PBEsol gives substitutional Mn on the Ni site of the Σ9(221)[11̄0] symmetric tilt grain boundary in CsCl-type NiAl (4.06 solute atoms/nm²) (remark: a lower structure may exist) a magnetic moment of the Mn solute of 2.54 μB.